Simulation summary

Compound & Symmetry & Case & Functional & Remark & E$_{surf}$ [J m-2] \\
\hline
RbBiCdTe3 & Cmcm & (001) surface & r2SCAN+rVV10 & - & 0.4 \\
reidite (ZrSiO$_4$) & - & (0 0 1) slab & DFT (r2SCAN) & - & 1.1 \\
(2 1 0) Co$_2$NiGe$_2$ surface & Pmma, no. 51 & no spin & DFT (PBEsol) & - & 2.1 \\
HoRh4Si2 & Pnma & (101) surface & DFT (r2SCAN) & - & 2.0 \\
SrNiSn3 & I4mm & (001) surface, no spin & DFT (r2SCAN) & - & 0.8 \\
(0 0 1) La$_2$MgRh$_4$Ge$_3$ surface & P-4m2, no. 115 & - & DFT (r2SCAN) & - & 1.2 \\
(1 0 0) ScNiZn surface & Pnma, no. 62 & no spin & r2SCAN+rVV10 & - & 1.9 \\
(1 0 5) YRh$_2$Ge$_2$ surface & I4/mmm, no. 139 & - & DFT (r2SCAN) & - & 1.4 \\
kawazulite (Bi$_2$Te$_2$Se) & - & (0001) slab & r2SCAN+rVV10 & - & 0.1 \\
In$_2$O$_2$(TeO$_3$) & P2$_1$/c, no. 14 & (2 1 -1) slab & DFT (r2SCAN) & - & 0.7 \\
(1 1 0) Hf$_3$Al$_3$C surface & Fd-3m, no. 227 & - & DFT (r2SCAN) & - & 2.0 \\
(0 1 0) Tb(SeO$_3$)F surface & P2$_1$/m, no. 11 & - & DFT (r2SCAN) & perhaps lowered by a distortion & 0.5 \\
(1 1 2) HfMoN$_2$ surface & Pnma, no. 62 & - & DFT (r2SCAN) & - & 2.0 \\
(2 0 -1) Sr$_3$MgAu$_3$ surface & C2/m, no. 12 & - & DFT (r2SCAN) & - & 0.5 \\
(0 1 0) V$_2$Fe$_3$Pt$_3$ surface & Pmmm, no. 47 & - & DFT (r2SCAN) & - & 2.4 \\
(0 1 1) Cu$_5$Au$_6$ surface & Immm, no. 71 & - & RPBE & - & 0.7 \\
(20-25) ilmenite FeTiO$_3$ surface & - & - & DFT (r2SCAN) & - & 1.0 \\
(2 0 1) Cu$_6$SnWS$_8$ surface & P-4m2, no. 115 & - & DFT (r2SCAN) & - & 0.4 \\
(0 1 -1) Cs$_2$PbO$_2$ surface & P-1, no. 2 & - & r2SCAN+rVV10 & - & 0.3 \\
(0 1 3) ZrSnO$_3$ surface & Amm2, no. 38 & - & r2SCAN+rVV10 & - & 1.2 \\
β-NaVO3 & Pnma & (100) surface & r2SCAN+rVV10 & - & 0.4 \\
(0 0 1) DyScTe surface & P4/nmm, no. 129 & - & DFT (r2SCAN) & - & 1.1 \\
(1 0 0) Ti$_3$GaN surface & Pm-3m, no. 221 & - & DFT (r2SCAN) & - & 1.7 \\
(1 7 0) Sm$_3$Co$_2$Ge$_3$ surface & Cmcm, no. 63 & no spin & DFT (PBEsol) & - & 1.2 \\
Cu2CdSnSe3S & Cm & (001) surface & DFT (r2SCAN) & - & 0.3 \\
(0 0 1) La$_{17}$LuSc$_6$O$_{36}$ surface & P1, no. 1 & - & DFT (r2SCAN) & may be polar & 1.2 \\
(2 0 1) Sc$_2$Ge surface & Pnma, no. 62 & - & DFT (r2SCAN) & perhaps lowered by a distortion & 1.4 \\
Ti3Zn3O & Fd-3m & (331) surface & DFT (PBEsol) & - & 2.0 \\
(1 0 4) Ca$_3$YPt$_4$ surface & I4/mmm, no. 139 & - & DFT (r2SCAN) & - & 1.0 \\
(1 0 -1) double perovskite Ca$_2$AlTaO$_6$ surface & - & - & DFT (r2SCAN) & - & 1.6 \\
(10-12) CaSnTeO$_6$ surface & P312, no. 149 & - & r2SCAN+rVV10 & may be polar & 1.4 \\
(1 1 0) Ba$_2$VO$_4$ surface & P2$_1$/c, no. 14 & - & DFT (r2SCAN) & - & 0.7 \\